non-crystalline Al2O3 confined between the (001) faces of two TiN electrodes, O atom (bonded to 3 Al at 1.73 to 1.82 Å; 2.6 Å from the defect's centre; 3.7 Å into the amorphous Al2O3 from the electrode's outer plane) at N on O's site (2.1 Å into the amorphous Al2O3 from the electrode's outer plane) in a stack
functional: r²SCAN ΔSCF
remark: atoms' shifts narrowly missed their lab check; one small model of the interface; the stack has a lower, rebuilt form; the shift's zero is unsure by a few tenths of an eV
core-level O 1s binding-energy shift (relative to the mean line 3 to 5.5 Å from the metal in the amorphous Al2O3 without the defect): -0.38 eV

NO adsorbed on Al-terminated D023-ZrAl3(110)
functional: detailed balance with unit sticking on optB88-vdW//rev-vdW-DF2
remark: the same calculation in rev-vdW-DF2 missed its lab check on binding energies; some starts fell apart, so it may be short-lived
log10 of the desorption rate constant in s⁻¹ (200 °C): -17.4
log10 of the desorption rate constant in s⁻¹ (300 °C): -11.4
log10 of the desorption rate constant in s⁻¹ (400 °C): -7.2